Computed values

(10-10) NiSn surface (P6_3/mmc), 13.6 Å thick film
functional: r2SCAN
mean nearest-neighbor separation: 2.537 Å
height difference between the highest and lowest nuclei in the film: 12.06 Å
shortest interatomic distance: 2.487 Å

B2La3N4, (100) surface slab, around 7 angstroms thick, outermost lanthanum swapped out for yttrium
functional: PBEsol
mean nearest-neighbor separation: 1.762 Å
thickness between the outermost atoms: 5.207 Å
distance from a substituent to the closest unsubstituted atom of the slab: 2.230 Å

(100) BCrW surface (Pnma), 8.8 Å thick film
functional: r2SCAN
mean nearest-neighbor separation: 2.188 Å
height difference between the highest and lowest nuclei in the film: 8.211 Å
shortest interatomic distance: 2.088 Å

Mg2In3 (R-3m), (10-11) surface, 11.5 Å film
functional: r2SCAN
mean nearest-neighbor separation: 2.975 Å
height difference between the highest and lowest nuclei in the film: 10.37 Å
shortest interatomic distance: 2.910 Å

(110) Cl6PdTl2 surface (Fm-3m), 13.7 Å thick film
functional: HSE06
mean nearest-neighbor separation: 2.545 Å
height difference between the highest and lowest nuclei in the film: 13.66 Å
shortest interatomic distance: 2.298 Å

Pt2Pd2Ni5 (C2/m), (100) surface, 15.6 Å film
functional: PBEsol
mean nearest-neighbor separation: 2.471 Å
height difference between the highest and lowest nuclei in the film: 14.54 Å
shortest interatomic distance: 2.344 Å

(11-20) LaMgPd2 surface (R-3m), 9.0 Å thick film
functional: r2SCAN
mean nearest-neighbor separation: 2.757 Å
height difference between the highest and lowest nuclei in the film: 6.893 Å
shortest interatomic distance: 2.633 Å

(100) Nb2ScSi2 surface (P4/mbm), 6.9 Å thick film
functional: r2SCAN
mean nearest-neighbor separation: 2.558 Å
height difference between the highest and lowest nuclei in the film: 5.380 Å
shortest interatomic distance: 2.435 Å

Ca4PBr5 (C2/m), (010) surface, 4.2 Å film
functional: HSE06
mean nearest-neighbor separation: 2.794 Å
height difference between the highest and lowest nuclei in the film: 3.605 Å
shortest interatomic distance: 2.691 Å

(010) As3Ga2In2Sb surface (Cm), 10.6 Å thick film
functional: r2SCAN
mean nearest-neighbor separation: 2.533 Å
height difference between the highest and lowest nuclei in the film: 9.645 Å
shortest interatomic distance: 2.444 Å

(100) CNNb2 surface (Imm2), 7.4 Å thick film
functional: r2SCAN
mean nearest-neighbor separation: 2.134 Å
height difference between the highest and lowest nuclei in the film: 5.776 Å
shortest interatomic distance: 2.007 Å

(11-20) CHfTeZr surface (P-3m1), 7.0 Å thick film
functional: r2SCAN
mean nearest-neighbor separation: 2.396 Å
height difference between the highest and lowest nuclei in the film: 6.503 Å
shortest interatomic distance: 2.208 Å